[DD-RSH-CAM with spin-orbit coupling] SnZnSrS4 (space group Ama2): calculated band gap = 4.0 eV; vs expt.: SnZnSrS4 (orthorhombic, Fdd2): band gap 2.83 eV